DFT results

At the DFT-r2SCAN level, a Ga atom (bonded to 5 O; to 4 O without the defect; 2.53 Å from the defect) at interstitial H (charge -1; as a hydroxyl; nearest metals Ga at 2.5 Å, Ga at 2.5 Å, Ga at 2.5 Å, In at 2.5 Å and Ga at 3.1 Å) in a-InGaO (In:Ga = 1:1) (remark: such values missed their lab check; a learned potential made the glass; metals trap two of the electrons, and in HSE06 such forms are almost never as stable as charge +1; includes a lasting rearrangement of the glass) shows a ⁷¹Ga QCC (C_Q) of -10.1 MHz and an electric-field-gradient (EFG) asymmetry η of 0.66.
At the HSE06 on r²SCAN geometries level, a Ga atom (bonded to 4 O; 2.88 Å from the defect) at interstitial H (charge -1; as a hydroxyl; nearest metals In at 2.4 Å, In at 2.5 Å, In at 2.6 Å, Ga at 2.9 Å and In at 2.9 Å) in a-InGaO (In:Ga = 3:1) (remark: such values missed their lab check; a learned potential made the glass; it may ionize in a larger cell; metals trap two of the electrons, and in HSE06 such forms are almost never as stable as charge +1) shows a ⁷¹Ga QCC (C_Q) of -16.6 MHz.
At the LAK on r²SCAN geometries level, a Ga atom (bonded to 4 O at 1.79 to 1.87 Å) in low-density a-InGaZnO4 (ρ = 4.75 g/cm³) (sample 4, generated by quenching, no defect introduced) (remark: such values missed their lab check; a learned potential made the glass; the sign means little, as η is near 1) shows a ⁷¹Ga QCC (C_Q) of -16.9 MHz.
According to LAK on r²SCAN geometries, a Ga atom (bonded to 5 O; 3.16 Å from the defect) at interstitial H (charge -1; as a hydroxyl; nearest metals Ga at 2.4 Å, Zn at 2.5 Å, Zn at 2.6 Å, Zn at 2.7 Å and Ga at 2.9 Å) in amorphous multicomponent oxide with In, Ga and Zn cations in a mole ratio of 1:3:6 (remark: such values missed their lab check; a learned potential made the glass; metals trap two of the electrons, and in HSE06 such forms are almost never as stable as charge +1; includes a lasting rearrangement of the glass) has a ⁷¹Ga QCC (C_Q) of 17.1 MHz.
At the LAK on r²SCAN geometries level, a Ga atom (bonded to 4 O; 3.07 Å from the defect) at an O vacancy holding two H (charge 0; as two H on metals; the missing O was bonded to 4 Ga; nearest metals Ga at 1.6 Å, Ga at 2.1 Å, Ga at 2.3 Å, Ga at 2.3 Å and Ga at 3.2 Å) in a-InGaO (In:Ga = 1:2) (remark: such values missed their lab check; a learned potential made the glass) shows a ⁷¹Ga QCC (C_Q) of -18.0 MHz.
According to DFT-r2SCAN, a Ga atom (bonded to 4 O; 3.81 Å from the defect) at an O vacancy (charge +2; the missing O was bonded to 1 Ga and 3 Zn; nearest metals Zn at 2.1 Å, Zn at 2.2 Å, Zn at 2.3 Å, Ga at 2.4 Å and Zn at 3.5 Å) in a-GaZnO (Ga:Zn = 1:5) (remark: such values missed their lab check; a learned potential made the glass; includes a lasting rearrangement of the glass) has a ⁷¹Ga QCC (C_Q) of 16.4 MHz and an electric-field-gradient (EFG) asymmetry η of 0.32.
According to HSE06 on r²SCAN geometries, a Ga atom (bonded to 4 O at 1.81 to 1.89 Å) in a-GaZnO (Ga:Zn = 1:2) (sample 2, generated by quenching, no defect introduced) (remark: such values missed their lab check; a learned potential made the glass) has a ⁷¹Ga QCC (C_Q) of -8.2 MHz.
According to LAK on r²SCAN geometries, a Ga atom (bonded to 4 O; 2.27 Å from the defect) at interstitial H (charge +1; as a hydroxyl; nearest metals Ga at 2.3 Å, Ga at 2.3 Å, Zn at 2.4 Å, Zn at 2.5 Å and In at 2.6 Å) in amorphous multicomponent oxide with In, Ga and Zn cations in a mole ratio of 2:2:1 (remark: such values missed their lab check; a learned potential made the glass; includes a lasting rearrangement of the glass) has a ⁷¹Ga QCC (C_Q) of 17.5 MHz.
At the HSE06 on r²SCAN geometries level, a Ga atom (with a share of the trapped electrons; neighbours O at 1.98, 1.99 and 2.02 Å; nearest metal Zn at 2.50 Å; 1.62 Å from the defect) at an O vacancy holding one H (charge -1; as H on metal; the missing O was bonded to 1 In, 1 Ga and 2 Zn; nearest metals Zn at 1.4 Å, Ga at 1.6 Å, Zn at 2.3 Å, In at 2.4 Å and Ga at 3.4 Å) in amorphous In-Ga-Zn oxide (In:Ga:Zn = 1:3:2) (remark: such values missed their lab check; a learned potential made the glass; it may ionize in a larger cell; metals trap two of the electrons, and in HSE06 such forms are almost never as stable as charge +1) shows a ⁷¹Ga QCC (C_Q) of -28.4 MHz and an electric-field-gradient (EFG) asymmetry η of 0.63.
According to LAK on r²SCAN geometries, a Ga atom (bonded to 4 O; 3.79 Å from the defect) at an O vacancy holding one H (charge -1; as H on metal; the missing O was bonded to 3 Ga; nearest metals Ga at 1.8 Å, Ga at 1.9 Å, Ga at 2.4 Å, Ga at 3.3 Å and Ga at 3.6 Å) in Ga2O3 in the amorphous state (remark: such values missed their lab check; a learned potential made the glass; metals trap two of the electrons, and in HSE06 such forms are almost never as stable as charge +1; the sign means little, as η is near 1) has a ⁷¹Ga QCC (C_Q) of -18.4 MHz.
At the LAK on r²SCAN geometries level, a Ga atom (bonded to 4 O; 3.14 Å from the defect) at interstitial H (charge -1; as H on metal; nearest metals Ga at 1.6 Å, Ga at 2.1 Å, Ga at 3.0 Å, Ga at 3.1 Å and Zn at 3.3 Å) in amorphous Ga-Zn oxide (Ga:Zn = 5:1) (remark: such values missed their lab check; a learned potential made the glass; usually not the lowest form at this charge; includes a lasting rearrangement of the glass; the sign means little, as η is near 1) shows a ⁷¹Ga QCC (C_Q) of -19.0 MHz.
At the r²SCAN with semicore states level, a Ga atom (bonded to 4 O at 1.79 to 1.94 Å) in amorphous In-Ga-Zn oxide (In:Ga:Zn = 1:1:2) (defect-free, quenched sample 6) (remark: such values missed their lab check; a learned potential made the glass; the sign means little, as η is near 1) shows a ⁷¹Ga QCC (C_Q) of -15.4 MHz.
According to r²SCAN with semicore states, a Ga atom (bonded to 6 O at 1.91 to 2.24 Å) in a-InGaO (In:Ga = 1:5) (sample 2, generated by quenching, no defect introduced) (remark: such values missed their lab check; a learned potential made the glass) has a ⁷¹Ga QCC (C_Q) of -12.1 MHz.
According to LAK on r²SCAN geometries, a Ga atom (with a share of the trapped electrons; neighbours O at 1.81, 1.93 and 1.99 Å; nearest metal Ga at 2.59 Å; 1.4 Å from the defect) at an O vacancy (charge 0; the missing O was bonded to 2 Ga and 2 Zn; nearest metals Ga at 1.4 Å, Ga at 1.6 Å, Zn at 2.1 Å, Zn at 2.6 Å and Ga at 3.4 Å) in amorphous Ga-Zn oxide (Ga:Zn = 2:1) (remark: such values missed their lab check; a learned potential made the glass) has a ⁷¹Ga QCC (C_Q) of -24.9 MHz and an electric-field-gradient (EFG) asymmetry η of 0.58.
According to HSE06 on r²SCAN geometries, a Ga atom (with a share of the trapped electrons; neighbours O at 1.84, 1.86 and 1.89 Å; nearest metal In at 2.67 Å; 4.7 Å from the defect) at interstitial H (charge -1; as a hydroxyl; nearest metals Ga at 2.4 Å, In at 2.5 Å, Ga at 3.0 Å, In at 3.3 Å and Ga at 3.3 Å) in amorphous In-Ga-Zn oxide (In:Ga:Zn = 1:2:1) (remark: such values missed their lab check; a learned potential made the glass; metals trap two of the electrons, and in HSE06 such forms are almost never as stable as charge +1; includes a lasting rearrangement of the glass) has a ⁷¹Ga QCC (C_Q) of -8.4 MHz and an electric-field-gradient (EFG) asymmetry η of 0.57.
At the DFT-r2SCAN level, a Ga atom (bonded to 4 O; 2.37 Å from the defect) at interstitial H (charge +1; as a hydroxyl; nearest metals Ga at 2.4 Å, Ga at 2.4 Å, Ga at 2.9 Å, Ga at 3.1 Å and Ga at 3.7 Å) in amorphous Ga-Zn oxide (Ga:Zn = 1:1) (remark: such values missed their lab check; a learned potential made the glass; the sign means little, as η is near 1) shows a ⁷¹Ga QCC (C_Q) of -8.2 MHz and an electric-field-gradient (EFG) asymmetry η of 0.98.
At the HSE06 on r²SCAN geometries level, a Ga atom (bonded to 4 O at 1.82 to 1.88 Å) in amorphous multicomponent oxide with In, Ga and Zn cations in a mole ratio of 3:1:2 (sample 7, generated by quenching, no defect introduced) (remark: such values missed their lab check; a learned potential made the glass; the sign means little, as η is near 1) shows a ⁷¹Ga QCC (C_Q) of -13.2 MHz.
At the HSE06 on r²SCAN geometries level, a Ga atom (bonded to 4 O; 2.48 Å from the defect) at interstitial H (charge +1; as a hydroxyl; nearest metals Zn at 2.3 Å, Ga at 2.5 Å, Zn at 2.5 Å, In at 2.6 Å and Zn at 2.9 Å) in amorphous multicomponent oxide with In, Ga and Zn cations in a mole ratio of 1:1:4 (remark: such values missed their lab check; a learned potential made the glass; includes a lasting rearrangement of the glass) shows a ⁷¹Ga QCC (C_Q) of 8.5 MHz.
According to HSE06 on r²SCAN geometries, a Ga atom (bonded to 4 O at 1.85 to 1.93 Å) in amorphous multicomponent oxide with In, Ga and Zn cations in a mole ratio of 5:1:3 (sample 2, generated by quenching, no defect introduced) (remark: such values missed their lab check; a learned potential made the glass) has a ⁷¹Ga QCC (C_Q) of -11.3 MHz.
According to LAK on r²SCAN geometries, a Ga atom (bonded to 5 O at 1.87 to 2.16 Å) in amorphous multicomponent oxide with In, Ga and Zn cations in a mole ratio of 3:1:1 (sample 4, generated by quenching, no defect introduced) (remark: such values missed their lab check; a learned potential made the glass) has a ⁷¹Ga QCC (C_Q) of -13.8 MHz.